Simulation summary

- the reaction C2H5* → C2H4* + H* on Si-terminated MnP-type RhSi(011) (axes b < a < c): RPBE//rev-vdW-DF2 activation barrier from the adsorbed reactant 1.52 eV
- zinc blende Ge0.5Si0.5, point defect O(Ge), ordered host, q = 0, O relaxes off-site to an interstitial-like position next to a vacancy: DFT (r2SCAN) displacement of O from the lattice site 1.17 Å
- hydroxylated monoclinic HfO2 (-111) facet with 2.3 terminal OH and 2.3 μ-OH groups per nm², Cl atom (in Cl3Zr; bonded to Zr, and to Hf of the surface; Cl-Zr 2.53 Å, Cl-surface Hf 2.69 Å) of the adsorbed product of the step O-H* + ZrCl4 → O-ZrCl3* + HCl, surface coverage 0.76 nm⁻²: PBEsol ΔSCF on r2SCAN+rVV10 geometries (remark: not checked against measurements; the product may have lower forms) core-level Cl 2p3/2 binding-energy shift (relative to Cl bonded to Zr in gaseous ZrCl4) -2.14 eV
- gas-phase ligand-exchange reaction TiCl4 + Al(CH3)3 → Ti(CH3)Cl3 + Al(CH3)2Cl: PW6B95-D3(BJ)//ωB97X-D3(BJ) (remark: not checked against measurements) reaction enthalpy at 298 K -17.4 kJ/mol
- 2L MoS2 (3R, AbA/BcB), strain: -2% biaxial, stacking order: bottom → top, anions: uppercase: rev-vdW-DF2 (remark: not checked against measurements) electrostatic potential step (vacuum above minus below) -55.7 mV, interlayer shear mode of rigid layers 22.0 cm-1, interlayer breathing mode of rigid layers 36.5 cm-1, splitting of the top two valence bands at K 60 meV, mean electrostatic potential at the upper layer's atoms minus the lower's -53.3 mV
- hydroxylated m-ZrO2(-111) (4.5 bridging OH nm⁻²), reaction O-Zr(NMe2)3* + H2O → O-Zr(NMe2)2(OH)* + HNMe2 (co-reactant's ligand exchange; following O-H* + Zr(NMe2)4 → O-Zr(NMe2)3* + HNMe2; the grafted Zr is bonded to two O of the surface), lateral cell area of 1.33 nm²: ωB97M-V//r2SCAN+rVV10 (remark: not checked against measurements) adsorption energy before reaction (negative if bound) -1.25 eV, reaction energy (from the separated reactants to the separated products) -0.72 eV, reaction energy (from the separated reactants to the separated products, at the best site found) -0.81 eV, reaction energy (from the separated reactants to the adsorbed products, before desorption) -1.00 eV, desorption energy of the gaseous product 0.27 eV
- gas-phase reaction Pt(acac)2 → Pt(acac) + acac, acac: acetylacetonate: r2SCAN-D4//PBE0-D3(BJ) (remark: not checked against measurements) reaction enthalpy at 298 K 476.9 kJ/mol
- gas-phase reaction CH3CH2SH + Si(O)(OSiH3)3 → CH3CHSH + Si(OH)(OSiH3)3, second reactant: a molecular model of a non-bridging oxygen, which is an Si-O radical; surface modeled: silica: PBE0-D3(BJ)//ωB97X-D3(BJ) (remark: not checked against measurements) reaction enthalpy at 298 K -119.8 kJ/mol
- wurtzite ZnO (P63mc), Cu on Zn's site next to F on O's site, charge +1, spin 1/2, about Cs symmetry, nucleus: Zn with 4 O at 1.96 to 1.97 Å, 3.32 Å from the atom with the most spin, mean of 2 alike: r2SCAN on HSE06 geometries (remark: the isotropic part lacks core polarization) isotropic ⁶⁷Zn hyperfine coupling a -1.96 MHz, axial ⁶⁷Zn hyperfine coupling b (A∥ = a + 2b) 0.37 MHz
- alpha-Al2O3 (R-3c), F on O's site next to Mg on Al's site, charge 0, atom: F with 3 Al at 1.88 to 2.17 Å and 1 Mg at 1.98 Å, part of the defect: PBEsol ΔSCF on r2SCAN geometries (remark: such values missed their lab check, which had only other elements) core-level F 1s binding-energy shift (relative to F on O's site at charge +1) -0.45 eV
- gas-phase EI fragmentation pathway HfCl3(OSiH3) + e⁻ → [HfCl3]⁺ + SiH3O + 2e⁻: ωB97M-V//ωB97X-D3(BJ) (remark: not checked against measurements) thermochemical threshold energy at 0 K 13.86 eV
- MoSe2 (2H polytype, P63/mmc) containing 3.2×10²⁰ Ta atoms per cm³ on 2% of its Mo lattice sites, layered bulk crystal, periodic neutral dopants, pristine r2SCAN+rVV10 cell, no SOC: TASK on r2SCAN+rVV10 geometries (remark: not checked against measurements) number of free holes per dopant 1
- [Ba(C2H6O7P2)(H2O)6] dissolved in water, distorted capped square antiprismatic, singlet, ligand bound by 1 alcohol OH and 2 phosphoryl O, protonated at coordinated alcohol O and phosphoryl O ×2; ligand, in any protonation state: 1-hydroxyethane-1,1-diphosphonate: ωB97M-V/SMD//B3LYP-D4 with no outer waters HOMO energy -9.680 eV, LUMO energy (may be a diffuse state) 0.303 eV, continuum solvation energy -339.9 kJ/mol, dipole moment 30.73 D
- splitting of adsorbed CO into adsorbed carbon and adsorbed O on Si-terminated NiSi2(111): r2SCAN+rVV10//rev-vdW-DF2 (remark: the same calculation in rev-vdW-DF2 missed its lab check) activation barrier from the adsorbed reactant 1.75 eV, energy of the transition state relative to the gas-phase reactant 1.44 eV
- α-cristobalite SiO2(101) with 4.9 single silanols per nm², band of the torsion of OH bonded to Si (mixed with the symmetric N-C stretch of CH3 bonded to N; the 2nd highest in wavenumber of 3 such; one mode per cell) at the reacting site after the step O-H* + SiMe2(NMe2)2 → O-SiMe(NMe2)2* + CH4, 1.6 nm² cell: DFT (PBEsol) (remark: such values missed their lab check in r2SCAN+rVV10; the product may have lower forms) harmonic wavenumber 945 cm-1
- indium gallium zinc oxide (No. 10), H(i)-Al(Ga) associate, Ga and Zn ordered in rows, charge +1, C1 but nearly Cs symmetry, local vibrational mode: the 4th highest of 4, a bend or wag of H across its bond to O: DFT (r2SCAN) (remark: may lie within the host's longitudinal optical band) share of the mode's kinetic energy (on the defect's H) 0.59, share of the mode's kinetic energy (on an O 1.80 Å from the defect's Al) 0.05, share of the mode's kinetic energy (on an O 0.97 Å from the defect's H) 0.03, share of the mode's kinetic energy (on a nearby O) 0.02
- V_O defect in amorphous Ga-Zn oxide, Ga/Zn = 5/1, independent structural model 3 with 174 atoms: hybrid DFT (HSE06) (remark: a learned potential made the glass; not checked against measurements; corrected for the glass's own relaxation) long-range migration barrier from the deepest site (charge +2) 1.56 eV
- Hf0.5Zr0.5O2 in the polar orthorhombic Pca2_1 structure with Gd replacing 6.25% and Ga replacing 6.25% of the cations, charge-balanced by vacancies on 3.12% of the O sites, no applied stress, one SQS realization with cell contents Hf14Zr14Gd2Ga2O62: r2SCAN+rVV10 density 8.031 g/cm³, effective polar phonon frequency 283 cm-1
- gaseous IrCp(NH3), name: ammine(cyclopentadienyl)iridium: binary-encounter-Bethe (BEB) theory on Hartree-Fock orbitals with an ωB97M-V threshold (remark: not checked against measurements; Hartree-Fock's electronic state may differ from DFT's) total electron-impact ionization cross section at 50 eV 21.9 Å², total electron-impact ionization cross section at 70 eV 22.7 Å², total electron-impact ionization cross section at 100 eV 21.8 Å², total electron-impact ionization cross section at 200 eV 17.1 Å², total electron-impact ionization cross section at 500 eV 10.0 Å², total electron-impact ionization cross section at 1000 eV 6.05 Å²
- the gas-phase ion-pair formation e⁻ + CuCp(N2) → CuCp⁻ + N2⁺ + e⁻: r2SCAN-D4//ωB97X-D3(BJ) (remark: not checked against measurements; a structure keeps a stray imaginary mode) thermochemical threshold energy at 0 K 16.10 eV
- gas-phase dissociation WCp2H → WCpH + Cp: B2GP-PLYP-D3(BJ)//ωB97X-D3(BJ) (remark: not checked against measurements) bond dissociation energy at 0 K 5.64 eV
- gas-phase protolysis MoOF4 + HN(CH3)2 → MoO(N(CH3)2)F3 + HF: PW6B95-D3(BJ)//ωB97X-D3(BJ) (remark: the same calculation in ωB97M-V missed its lab check on transition metals' reaction enthalpies) reaction enthalpy at 298 K -0.5 kJ/mol
- the reaction CH2NH2* → CHNH2* + H* on W(110): rev-vdW-DF2 (remark: this method missed its lab check) activation barrier from the adsorbed reactant 0.53 eV
- bare Mo(110) surface, ordered monolayer of the thiol C12H10S (R-SH → RS* + ½ H2, R = biphenyl-4-yl): rev-vdW-DF2 (remark: this kind of calculation missed its lab check) packing density with the lowest energy per molecule (out of 3.58, 4.09 and 4.77) 3.58 molecules/nm²
- 4H-SiC (P63mc), N on C's site next to interstitial H, on the quasi-cubic site of C, net spin 1 μB at charge +1 and 0 μB at charge 0: DD-r2SCAN (remark: one charge is never the lowest (negative U); such barriers missed their lab check, and real ones can be far lower) classical capture barrier from the configuration-coordinate curves (electron capture at charge +1) 1.62 eV, Marcus capture barrier (electron capture at charge +1) 1.47 eV, classical capture barrier from the configuration-coordinate curves (hole capture at charge 0) 0.00 eV, Marcus capture barrier (hole capture at charge 0) 0.01 eV
- HfO2 in the polar orthorhombic Pca2_1 structure with Y replacing 12.5% and Ti replacing 6.25% of the cations, charge-balanced by vacancies on 3.12% of the O sites, no applied stress, one SQS realization with cell contents Hf26Y4Ti2O62: r2SCAN+rVV10 (remark: not checked against measurements; the polar phase is strongly distorted) calculated band gap (counting any defect levels) 3.4 eV
- amorphous In-Ga-Zn-O (In:Ga:Zn = 2:1:1), In atom (with a share of the trapped electrons; neighbours O at 2.07, 2.10 and 2.11 Å; nearest metal In at 2.86 Å; 4.0 Å from the defect) at an O vacancy holding one H (charge -1; as H on metal; the missing O was bonded to 1 In and 2 Ga; nearest metals Ga at 1.9 Å, In at 2.0 Å, Ga at 2.7 Å, Zn at 3.1 Å and Zn at 3.3 Å): DFT (r2SCAN) (remark: not checked against measurements; a learned potential made the glass; it may ionize in a larger cell; metals trap two of the electrons, and in HSE06 such forms are almost never as stable as charge +1; without the cell's charged background, about 0.2 eV higher per unit of positive charge; with the core hole its sign may differ) initial-state In 1s binding-energy shift (relative to its element's mean in the defect-free film) 0.08 eV, initial-state In 1s binding-energy shift (relative to the same atom without the defect) -0.16 eV
- the Σ29 (423)[11-2] symmetric tilt grain boundary in L12 Al3Sc: RPBE (remark: not checked against measurements) work of separation 1.72 J/m²
- Si(110) surface with each topmost Si atom bonded to one H atom, etch step (*Si)SiH3 + H(g) → *Si• + SiH4(g) (H• breaking the last Si-Si back bond; once the site has reacted with 2 H2), 1.25 nm² slab model: r2SCAN+rVV10 (remark: may include the relief of strain in an etched pit) change in the cell's outward dipole (after the step, with any gaseous product gone, from the surface before the step) 0.02 e Å
- gaseous Mo(NtBu), name: (tert-butylimido)molybdenum: ωB97M-V//ωB97X-D3(BJ) (remark: not checked against measurements; a ground state's spin is unsure) vertical ionization energy 6.01 eV, adiabatic ionization energy 5.99 eV, vertical electron affinity 0.46 eV, adiabatic electron affinity 0.80 eV
- additional H atom in a-Ta2N, in one simulation cell, at the highest saddle point of the most favorable long-range diffusion path, 1.82, 1.83 and 1.87 Å from neighboring Ta atoms, excluding zero-point energy: PBEsol on rescaled r2SCAN geometries (remark: not checked against measurements; for H in metallic glasses such barriers are mostly above the measured ones; a learned potential made the glass) activation energy of permeation (per atom, from H2 gas) 0.11 eV, activation energy of diffusion 0.91 eV
- gaseous ZnCpCl, name: chloro(cyclopentadienyl)zinc: binary-encounter-Bethe (BEB) theory on Hartree-Fock orbitals with an ωB97M-V threshold (remark: not checked against measurements) peak total electron-impact ionization cross section 15.8 Å², electron energy at the peak of the ionization cross section 76 eV